Within r2SCAN, KVOBr3Cl (P1) (+1.5% biaxial strain in the (001) plane) is found to have an E_strained − E_unstrained of 0.471 meV per atom and a mean in-plane stress σ∥ (positive = tensile) of 0.181 GPa.
Cd2OTe (I-42d) (-1.5% biaxial strain in the (001) plane) was studied in r2SCAN, where its E_strained − E_unstrained equals 1.353 meV per atom and its mean in-plane stress σ∥ (positive = tensile) equals -0.623 GPa.
Within PET-MAD-S 1.6 (machine-learned potential), Cr2Co (Fd-3m) (-1% biaxial strain in the (111) plane) is found to have an E_strained − E_unstrained of 2.974 meV per atom and a mean in-plane stress σ∥ (positive = tensile) of -4.270 GPa.
Within PBEsol, Ga2S2Te (I41md) (+1.5% biaxial strain in the (110) plane) is found to have an E_strained − E_unstrained of 1.787 meV per atom and a mean in-plane stress σ∥ (positive = tensile) of 0.740 GPa.
Within r2SCAN, In2AlNAs2 (I-4m2) (-0.5% biaxial strain in the (001) plane) is found to have an E_strained − E_unstrained of 0.413 meV per atom and a mean in-plane stress σ∥ (positive = tensile) of -0.567 GPa.
pyrite-type MgO2 (-1% biaxial strain in the (001) plane) was studied in PBEsol, where its E_strained − E_unstrained equals 1.999 meV per atom and its mean in-plane stress σ∥ (positive = tensile) equals -3.031 GPa.
intermetallic Ti3Cu4 (I4/mmm) (+2% biaxial strain in the (001) plane, other dimensions held) was studied in PET-OMat-S (machine-learned potential), where its E_strained − E_unstrained equals 9.651 meV per atom and its mean in-plane stress σ∥ (positive = tensile) equals 5.270 GPa.
the cadmium mercury zinc telluride CdHgZn2Te4 (Cm) (+1% uniaxial strain along [100]) was studied in PBEsol, where its E_strained − E_unstrained equals 0.587 meV per atom and its uniaxial stress σ (positive in tension) equals 0.609 GPa.
CdMgZnSSe2 (Cc) (+0.75% uniaxial strain along [010]) was studied in MACE-MPA-0 (machine-learned potential), where its E_strained − E_unstrained equals 0.223 meV per atom and its uniaxial stress σ (positive in tension) equals 0.370 GPa.
the tin carbide SnC (P42/mnm) (+0.5% uniaxial strain along [001]) was studied in rev-vdW-DF2, where its E_strained − E_unstrained equals 0.293 meV per atom and its uniaxial stress σ (positive in tension) equals 1.150 GPa.
Within r2SCAN, LaHS2 (P21/m) (-1% uniaxial strain along [100]) is found to have an E_strained − E_unstrained of 0.447 meV per atom and a uniaxial stress σ (positive in tension) of -0.652 GPa.
the mercury thallium lead chloride HgTl2PbCl4 (C2/m) (-1% biaxial strain in the (100) plane) was studied in SevenNet-l3i5 (machine-learned potential) (remark: doubtful: it relaxed to a cell whose proportions differ from the given one's by over 8%), where its E_strained − E_unstrained equals 0.275 meV per atom and its mean in-plane stress σ∥ (positive = tensile) equals -0.129 GPa.
Within r2SCAN, the cesium rubidium thallium chloride Cs2RbTlCl4 (I4/mmm) (+1% uniaxial strain along [001]) is found to have an E_strained − E_unstrained of 0.418 meV per atom and a uniaxial stress σ (positive in tension) of 0.336 GPa.
Within PET-OMat-S (machine-learned potential), zinc-blende AlAs (F-43m) (+1.5% biaxial strain in the (001) plane) is found to have an E_strained − E_unstrained of 3.351 meV per atom and a mean in-plane stress σ∥ (positive = tensile) of 1.526 GPa.
the cadmium zinc telluride CdZn3Te4 (R3m) (+4.5% uniaxial strain along [11-20], other dimensions held) was studied in bond-order (force field), where its E_strained − E_unstrained equals 11.88 meV per atom and its uniaxial stress σ (positive in tension) equals 2.948 GPa.
wurtzite CdTe (P63mc) (+1.5% biaxial strain in the (11-20) plane, other dimensions held) was studied in Stillinger-Weber (force field), where its E_strained − E_unstrained equals 3.130 meV per atom and its mean in-plane stress σ∥ (positive = tensile) equals 0.944 GPa.
the scandium gold germanide ScAuGe (F-43m) (+1.6% uniaxial strain along [111]) was studied in PBEsol, where its E_strained − E_unstrained equals 2.301 meV per atom and its uniaxial stress σ (positive in tension) equals 2.391 GPa.
HgGaAlS3Se (P1) (-3% biaxial strain in the (010) plane, other dimensions held) was studied in PBEsol, where its E_strained − E_unstrained equals 13.94 meV per atom and its mean in-plane stress σ∥ (positive = tensile) equals -3.481 GPa.
Cu2SiS3 (Cmc21) (-1% uniaxial strain along [100]) was studied in PBEsol, where its E_strained − E_unstrained equals 0.581 meV per atom and its uniaxial stress σ (positive in tension) equals -1.087 GPa.
Within PET-MAD-S 1.6 (machine-learned potential), rock-salt ScS (Fm-3m) (-2.25% uniaxial strain along [001], other dimensions held) is found to have an E_strained − E_unstrained of 7.358 meV per atom and a uniaxial stress σ (positive in tension) of -6.198 GPa.
Within r2SCAN, the potassium copper iridium hydride K2CuIrH6 (P-3m1) (+0.5% biaxial strain in the (0001) plane) is found to have an E_strained − E_unstrained of 0.122 meV per atom and a mean in-plane stress σ∥ (positive = tensile) of 0.280 GPa.
Within HSEsol, the yttrium tantalum arsenide YTaAs (I4/mmm) (+0.75% biaxial strain in the (001) plane) is found to have an E_strained − E_unstrained of 2.065 meV per atom and a mean in-plane stress σ∥ (positive = tensile) of 2.103 GPa.
Co4Si (I4/m) (-0.5% uniaxial strain along [001]) was studied in MACE-MPA-0 (machine-learned potential), where its E_strained − E_unstrained equals 0.133 meV per atom and its uniaxial stress σ (positive in tension) equals -0.796 GPa.
the magnesium cadmium sulfide MgCdS2 (R3m) (-1.5% biaxial strain in the (0001) plane) was studied in PBEsol+D3(BJ), where its E_strained − E_unstrained equals 3.111 meV per atom and its mean in-plane stress σ∥ (positive = tensile) equals -1.466 GPa.
Within AM05, Pb3SnSTe3 (R3m) (+2% uniaxial strain along [0001]) is found to have an E_strained − E_unstrained of 1.634 meV per atom and a uniaxial stress σ (positive in tension) of 0.839 GPa.
BaTeSe2 (P4mm) (+2% biaxial strain in the (001) plane) was studied in BEEF-vdW, where its E_strained − E_unstrained equals 9.402 meV per atom and its mean in-plane stress σ∥ (positive = tensile) equals 2.211 GPa.
the titanium aluminum oxide TiAlO3 (R-3) (+1% biaxial strain in the (0001) plane) was studied in MACE-MPA-0 (machine-learned potential), where its E_strained − E_unstrained equals 2.314 meV per atom and its mean in-plane stress σ∥ (positive = tensile) equals 3.756 GPa.
SrPbSn2O6 (R3) (+1.6% uniaxial strain along [0001]) was studied in PBEsol+D3(BJ), where its E_strained − E_unstrained equals 0.810 meV per atom and its uniaxial stress σ (positive in tension) equals 1.275 GPa.
the silver lead bromide AgPbBr3 (Pm) (+2.4% biaxial strain in the (001) plane) was studied in PBEsol, where its E_strained − E_unstrained equals 3.250 meV per atom and its mean in-plane stress σ∥ (positive = tensile) equals 0.556 GPa.
Cu2O (Pn-3m) (-3% uniaxial strain along [110]) was studied in PBEsol, where its E_strained − E_unstrained equals 0.531 meV per atom and its uniaxial stress σ (positive in tension) equals -0.466 GPa.
Within PBEsol, zinc blende BP (-3% biaxial strain in the (110) plane, other dimensions held) is found to have an E_strained − E_unstrained of 32.71 meV per atom and a mean in-plane stress σ∥ (positive = tensile) of -15.42 GPa.
GeSi2 (I-4m2) (+1.2% uniaxial strain along [001]) was studied in PBEsol, where its E_strained − E_unstrained equals 1.052 meV per atom and its uniaxial stress σ (positive in tension) equals 1.367 GPa.